DFT results

Calculations on neutral V_Cl in a sheet of As1 Cl1 Se1 (36-site supercell) with PBEsol+D3(BJ) (remark: doubtful) yield a CBM depth below vacuum of 4.60 eV.

Calculations on a (110) slab of Be1 Cl3 Tl1 (space group #12) (13.6 Å thick film) with GGA-PBEsol yield a CBM depth below vacuum of 2.68 eV.

Calculations on a (001) slab of Ga1 O4 Ta1 (space group #12) (19.1 Å thick film) with GGA-PBEsol yield a CBM depth below vacuum of 3.38 eV.

Calculations on a (100) slab of perovskite LuGaO₃ (space group #62) (5.5 Å thick film) with r²SCAN+D4 yield a CBM depth below vacuum of 3.06 eV.

With TM, we obtain for a nanosheet of Br1 F2 Ge1 Tl1 (space group #11) (thickness of 3 layers) (remark: doubtful: the cell may not be fully relaxed) a CBM depth below vacuum of 3.22 eV.

Calculations on a (110) slab of Rh1 Sn1 Te1 (space group #14) (8.8 Å thick film) with r²SCAN+rVV10 yield a CBM depth below vacuum of 4.82 eV.

With HSE06 hybrid DFT, we obtain for neutral V_In (next to 1 In, 2 S and 1 Se) in a sheet of In2 S1 Se1 (32-site supercell) (remark: doubtful) a CBM depth below vacuum of 6.35 eV.

With HSE06 hybrid DFT, we obtain for neutral Te_Se in a sheet of As2 Se1 Te2 (60-site supercell) a CBM depth below vacuum of 4.00 eV.

Calculations on a (101̄0) slab of Ge1 Sn1 (space group #194) (11.2 Å film with H-terminated surfaces) with HSE06 hybrid DFT yield a CBM depth below vacuum of 3.73 eV.

With r²SCAN+D3(BJ), we obtain for a nanosheet of Al1 P1 S1 Si1 (space group #156) (1 layer thick) (remark: doubtful) a CBM depth below vacuum of 4.28 eV.

With GGA-PBEsol, we obtain for a (100) thin film of Ba2 F6 Mg1 (thickness: approx. 8 Å, indexing: ordered cell, substitution: H for outermost F) a CBM depth below vacuum of 1.31 eV.

With PBEsol+D3(BJ), we obtain for the (11-20) surface of CsCaSbCl6 (space group P312) (10.5 Å film) a CBM depth below vacuum of 3.55 eV.

With HSE06@PBE, we obtain for a (110) slab of Al4 C1 O4 (space group #36) (9.6 Å thick film) a CBM depth below vacuum of 3.76 eV.

With r2SCAN meta-GGA, we obtain for a (110) slab of Ge1 Sc4 Te4 (space group #12) (15.1 Å thick film) a CBM depth below vacuum of 4.28 eV.

With HSE06 hybrid DFT, we obtain for the (010) surface of Y2Se3 (space group C2/c) (18.0 Å film) a CBM depth below vacuum of 3.55 eV.

With DFT-LDA, we obtain for a (100) slab of Pb4 Sn1 Te5 (space group #139) (4.5 Å thick film) a CBM depth below vacuum of 3.99 eV.

With HSE06 hybrid DFT, we obtain for Br_Se in a sheet of Ni1 Se2 (5.56% Br doping) a CBM depth below vacuum of 5.20 eV.

With vdW-DF-cx, we obtain for a (100) slab of Cd1 S3 Zn2 (space group #44) (9.7 Å thick film) a CBM depth below vacuum of 4.08 eV.

Calculations on a (100) slab of Hg1 Te2 Zn1 (space group #33) (7.7 Å thick film) with GGA-PBEsol yield a CBM depth below vacuum of 3.96 eV.

Calculations on a nanosheet of Cr1 In1 S3 with HISS yield a CBM depth below vacuum of 4.69 eV.

With r²SCAN+rVV10, we obtain for a (110) slab of Cl6 Cs2 Fe1 Li1 (space group #225) (10.6 Å thick film) (remark: not the ground state) a CBM depth below vacuum of 5.88 eV.

Calculations on a (010) slab of Au1 Co1 S2 (space group #13) (16.6 Å thick film) with HSE06 hybrid DFT yield a CBM depth below vacuum of 4.64 eV.

Calculations on a (100) slab of triclinic CuWO₄ (13.9 Å thick film) with r2SCAN meta-GGA (remark: not the ground state) yield a CBM depth below vacuum of 5.35 eV.

With WC, we obtain for a (001) slab of SC16 GaAs (space group #205) (3.5 Å thick film) a CBM depth below vacuum of 3.73 eV. In experiments on GaAs (cubic, F-43m), the electron affinity is 4.07 eV.